DFT results

With HSE06, we obtain for a pair made of lanthanum-site zirconium and lanthanum-site hafnium in A-type lanthanum oxide (charge +1, spin 1/2, about Cs symmetry, nucleus: Zr with 5 O at 2.05 to 2.16 Å, part of the defect and with the most spin) (remark: this charge is never the stable one) a net spin on the atom (in its Voronoi cell) of 0.184 electrons, a net s spin on the atom (in its PAW sphere) of 0.012 electrons, a net p spin on the atom (in its PAW sphere) of 0.003 electrons, a net d spin on the atom (in its PAW sphere) of 0.086 electrons and a net f spin on the atom (in its PAW sphere) of 0.001 electrons. With RPBE//rev-vdW-DF2, we obtain for adsorbed SiH3SiHSiH3 on the silicon-terminated (111) surface of CoSi2 already bearing 1.8 PF3 per square nanometer (surface cell area 1.12 nm²) (remark: the same calculation in rev-vdW-DF2 missed its lab check on clean surfaces; an adsorbed state may be short-lived) a formation energy (against SiH4(g) and H2(g)) of 0.02 eV. Calculations on polar orthorhombic (Pca21) HfO2 with Gd on 6.25% of the cation sites and compensating vacancies on 1.56% of the O sites ((111) film with ε_xx = ε_yy = -3% in the film plane, one Hf30Gd2O63 SQS supercell, all polar units switched together via the tetragonal phase) with PBEsol (remark: the same calculation in r2SCAN+rVV10 missed its lab check; real films switch at far lower fields) yield an intrinsic coercive field from the path's steepest slope (forward) of 5.9 MV/cm and an intrinsic coercive field from the path's steepest slope (backward) of 6.5 MV/cm. Calculations on gaseous Fe(C5H6ClO2)3 (C5H6ClO2 has SMILES CC(=O)C(Cl)=C(C)[O-]) (from the crystal with space group C2/c, 2 formula units per primitive cell) with rev-vdW-DF2 yield a dipole moment of 0.56 D and a mean Fe-O bond length of 2.013 Å. With RPBE//r2SCAN+rVV10, we obtain for the reaction PH3(g) → PH2* + H* (dissociative adsorption; PH2 goes to the Al atom and H to the N atom) at two top atoms that face each other across a trough (bare Al and bare N) on clean AlN(10-10) surface (1.23 nm² supercell) (remark: not checked against measurements) an adsorption energy before reaction (negative if bound) of -0.59 eV and a reaction energy (from the separated reactants to the product) of -1.31 eV. With PBE0-D3(BJ)/SMD//B3LYP-D4, we obtain for the aqueous cleavage of the In-P bond of In(OH)2(H2O)-PH2 (a cluster model of InP) by acid hydrolysis with H3O⁺ (4 further explicit waters, etchant at 1 mol/L, hydrolysis) (remark: this method missed its lab check; includes the metal's uptake of water; the metal may hold too few waters) a Gibbs energy of the reactant complex relative to the separated reactants (25 °C) of -47.3 kJ/mol, a Gibbs energy of the first transition state relative to the separated reactants (H transfer, 25 °C) of 36.0 kJ/mol, a Gibbs energy of the intermediate relative to the separated reactants (with the bond whole and no new group other than water on the metal, 25 °C) of -11.1 kJ/mol, a Gibbs energy of the second transition state relative to the separated reactants (In-P breaks, 25 °C) of 5.6 kJ/mol and a Gibbs energy of the product complex relative to the separated reactants (25 °C) of -5.9 kJ/mol. Calculations on the reaction CoCp2(g) + 10 O2(g) → Co(s) + 10 CO2(g) + 5 H2(g) with RPBE//rev-vdW-DF2 (remark: this method missed its lab check, putting depositions too far uphill) yield an electronic reaction energy of -40.58 eV, a reaction free energy with each gas at 1 bar (200 °C) of -43.02 eV, a reaction free energy with each gas at 1 bar (300 °C) of -43.42 eV and a reaction free energy with each gas at 1 bar (400 °C) of -43.83 eV. With r2SCAN, we obtain for silicon-site magnesium in 4H-silicon carbide (4H polytype, charge 0, C3v symmetry, local vibrational mode: the 2nd highest of 3, mostly of atoms other than the defect's Mg, 2-fold degenerate, in a phonon gap) (remark: its lab check passed, but had no case like this) an isotope shift of the harmonic wavenumber (²⁶Mg in place of ²⁴Mg at the defect's Mg) of -1.0 cm-1. With r2SCAN ΔSCF, we obtain for a pair made of a missing aluminum atom and aluminum-site hafnium in rhombohedral perovskite lanthanum aluminate (charge -2, atom: O with 1 Al at 1.80 Å and 4 La at 2.38 to 2.73 Å, 2.1 Å from the defect) (remark: such values missed their lab check) a core-level O 1s binding-energy shift (relative to the perfect crystal) of -1.13 eV, an initial-state part of the O 1s shift (relative to the perfect crystal) of -0.95 eV and a final-state (screening) part of the O 1s shift (relative to the perfect crystal) of -0.18 eV. With r2SCAN with semicore states, we obtain for an O atom (bonded to 1 In and 2 Ga at 1.85 to 2.18 Å) in amorphous indium gallium oxide with an atomic In:Ga ratio of 3:1 (pristine structure from quench run 7) (remark: such values missed their lab check; a learned potential made the glass) a quadrupole coupling C_Q of ¹⁷O of -5.17 MHz. With r2SCAN, we obtain for the Σ9 (771)/(-5-57)[1-10] asymmetric tilt grain boundary in rock-salt MgO (remark: from thin grains and few k-points, so it can be tenths of an eV off; the two grains' band edges are offset, which narrows the gap) a highest occupied level relative to the bulk valence band maximum of 1.03 eV and a lowest empty level relative to the bulk conduction band minimum of -1.16 eV. With HISS, we obtain for Si on C's site near the interface of nitrided SiO2 on the polar faces of 4H-SiC (3.8 Å into the 4H-SiC from interface 1, the Si face, (0001), of 4H-SiC against nitrided SiO2, at a site bonded to 4 Si) (remark: one site in one model; shallow levels aren't counted) a stable charge with the Fermi level at the VBM of 4H-SiC of 1 e and a stable charge with the Fermi level at the CBM of 4H-SiC of 0.00 e.